First-principles data

LuSeO3F (space group P21/m)
functional: HSE06 hybrid DFT
average distance d_avg from Lu to the 7 nearest atoms: 2.257 Å